Computed values

With a hydrogen-like model (on r²SCAN's band mass), we obtain for the Hᵢ defect in PbS₂ (I4/mcm) (remark: a hydrogen-like estimate) a donor depth below Ec of 0.00 eV and a min(ET − EV, EC − ET) for the deepest defect level of 0.00 eV.
Calculations on the Co_Ge defect in alpha-Ge₃N₄ with r²SCAN, against HSE06's band edges yield a donor depth below Ec of 3.16 eV, an acceptor transition level relative to the valence band maximum of 1.56 eV and a min(ET − EV, EC − ET) for the deepest defect level of 1.56 eV.
Calculations on the Cu_Mg defect in Mg₃V₂O₈ (Cmce) with r²SCAN, against HSE06's band edges yield a donor depth below Ec of 3.54 eV, an acceptor transition level relative to the valence band maximum of 3.14 eV, a min(ET − EV, EC − ET) for the deepest defect level of 1.82 eV, a defect emission peak energy of 2.59 eV and a classical capture barrier height in the configuration coordinate diagram of 3.05 eV.
With r²SCAN, against HSE06's band edges, we obtain for the Cr_Al defect in ordered In₀.₂₅Al₀.₇₅P (P4̄3m) a donor depth below Ec of 1.75 eV, an acceptor transition level relative to the valence band maximum of 1.55 eV, a min(ET − EV, EC − ET) for the deepest defect level of 0.85 eV, a defect emission peak energy of 1.37 eV and a classical capture barrier height in the configuration coordinate diagram of 2.61 eV.
With r²SCAN, against HSE06's band edges, we obtain for the Cr_Zn defect in Zn₃TeS₂ (Cc) a donor depth below Ec of 1.91 eV, an acceptor transition level relative to the valence band maximum of 1.82 eV and a min(ET − EV, EC − ET) for the deepest defect level of 0.76 eV.
Calculations on the Cuᵢ defect in Bi₁₂SnO₂₀ (I23) with r²SCAN, against HSE06's band edges yield a donor depth below Ec of 0.52 eV, a min(ET − EV, EC − ET) for the deepest defect level of 1.36 eV and an acceptor transition level relative to the valence band maximum of 3.00 eV.
With r²SCAN, against HSE06's band edges, we obtain for the Nb_Cu defect in Cu₂ZnSiSe₂S₂ (C2) a donor depth below Ec of 0.57 eV, an acceptor transition level relative to the valence band maximum of 1.85 eV and a defect emission peak energy of 0.86 eV.
With r²SCAN, against HSE06's band edges, we obtain for the Si_N defect in Mg₈ZnN₆ (P6₃/mcm) a donor depth below Ec of 1.30 eV, an acceptor transition level relative to the valence band maximum of 1.36 eV and a min(ET − EV, EC − ET) for the deepest defect level of 0.88 eV.
With r²SCAN, against HSE06's band edges, we obtain for the Sb_Si defect in SiO₂ (Ibam) a donor depth below Ec of 4.29 eV, an acceptor transition level relative to the valence band maximum of 4.01 eV and a min(ET − EV, EC − ET) for the deepest defect level of 3.62 eV.
Calculations on the C_N defect in ordered Ga₀.₂₅Al₀.₇₅N (Pm) with r²SCAN, against HSE06's band edges yield a donor depth below Ec of 4.14 eV, a deepest-level depth for C of 1.66 eV and an acceptor transition level relative to the valence band maximum of 1.66 eV.
With a hydrogen-like model (on r²SCAN's band mass), we obtain for the Naᵢ defect in BiTaO₄ (P1̄) (remark: a hydrogen-like estimate) a donor depth below Ec of 0.01 eV and a min(ET − EV, EC − ET) for the deepest defect level of 0.01 eV.
With r²SCAN, against HSE06's band edges, we obtain for the Mgᵢ defect in zircon (ZrSiO₄) a donor depth below Ec of 1.10 eV, an acceptor transition level relative to the valence band maximum of 5.89 eV and a min(ET − EV, EC − ET) for the deepest defect level of 1.16 eV.
Calculations on the Li_Pb defect in ordered PbZr₀.₆₂₅Ti₀.₃₇₅O₃ (Pm) with r²SCAN, against HSE06's band edges yield a donor depth below Ec of 3.37 eV, an acceptor transition level relative to the valence band maximum of 0.25 eV and a min(ET − EV, EC − ET) for the deepest defect level of 0.25 eV.
Calculations on the Sᵢ defect in ordered In₀.₅GaAl₀.₅O₃ (C2/c) with r²SCAN, against HSE06's band edges yield a donor depth below Ec of 2.06 eV, an acceptor transition level relative to the valence band maximum of 3.73 eV and a min(ET − EV, EC − ET) for the deepest defect level of 1.79 eV.
With r²SCAN, against HSE06's band edges, we obtain for the Gaᵢ defect in MgB₉N (R3̄m) a donor depth below Ec of 0.66 eV, an acceptor transition level relative to the valence band maximum of 2.22 eV and a min(ET − EV, EC − ET) for the deepest defect level of 0.86 eV.
Calculations on the Agᵢ defect in ordered Sn₀.₇₅Ge₀.₂₅O₂ (Immm) with a hydrogen-like model (on r²SCAN's band mass) (remark: a hydrogen-like estimate) yield a donor depth below Ec of 0.02 eV.
Calculations on the Niᵢ defect in Bi₂O₂(SO₄) (C2/c) with r²SCAN, against HSE06's band edges yield a donor depth below Ec of 1.54 eV, an acceptor transition level relative to the valence band maximum of 3.26 eV and a min(ET − EV, EC − ET) for the deepest defect level of 1.98 eV.
Calculations on the V_O defect in Mg₂ZnO₃ (Cmc2₁) with r²SCAN, against HSE06's band edges yield a donor depth below Ec of 2.02 eV and a min(ET − EV, EC − ET) for the deepest defect level of 2.12 eV.
Calculations on the Liᵢ defect in Sr₃Ga₄O₉ (P1̄) with r²SCAN, against HSE06's band edges yield a donor depth below Ec of 0.21 eV and a min(ET − EV, EC − ET) for the deepest defect level of 0.21 eV.
Calculations on the Pᵢ defect in Ga₂SiSe (I4̄2d) with r²SCAN, against HSE06's band edges yield a donor depth below Ec of 0.92 eV, an acceptor transition level relative to the valence band maximum of 0.87 eV and a min(ET − EV, EC − ET) for the deepest defect level of 0.87 eV.
Calculations on interstitial Zn in Ga2BiP (I-42d) with r²SCAN+rVV10, against HSE06's band edges yield a donor depth below Ec of 0.12 eV and a min(ET − EV, EC − ET) for the deepest defect level of 0.12 eV.
Calculations on interstitial As in zinc-blende CdSe (F-43m) with r²SCAN, against HSE06's band edges yield a donor depth below Ec of 0.50 eV, an acceptor transition level relative to the valence band maximum of 1.37 eV and a min(ET − EV, EC − ET) for the deepest defect level of 0.74 eV.
Calculations on the Mgᵢ defect in AgZn₃InS₅ (P1) with r²SCAN, against HSE06's band edges yield a donor depth below Ec of 0.56 eV and a min(ET − EV, EC − ET) for the deepest defect level of 0.56 eV.
Calculations on the Pᵢ defect in Zn₃BeS₄ (R3m) with r²SCAN, against HSE06's band edges yield a donor depth below Ec of 2.41 eV, an acceptor transition level relative to the valence band maximum of 1.99 eV and a min(ET − EV, EC − ET) for the deepest defect level of 1.84 eV.